Computed values

SnIrTiLi (space group F-43m, #216) by optPBE-vdW => volume per atom 15.8 Å³/atom